Ru(0001) with a quarter monolayer of atomic oxygen adsorbed at hcp hollows in a (2×2) arrangement, surface Ru atom (bonded to 9 Ru, and to C and O of the adsorbate; 1.2 Å below the adsorbate-free surface's top heavy atom; one of 3 alike) beside intact adsorbed Co(CO)3(NO), 0.99 nm⁻² coverage; RPBE ΔSCF on r²SCAN+rVV10 geometries (remark: its lab check passed, but had no case like this); Ru 3d5/2 core-level binding energy relative to E_F (calibrated against one experimental peak): 279.81 eV; Ru 3d5/2 chemical shift referenced to the substrate's own Ru 3d5/2 line: -0.19 eV